First-principles data

Ga2Si2Sr3 (space group Immm, no. 71) by DFT (r2SCAN) → volume 27 Å³/atom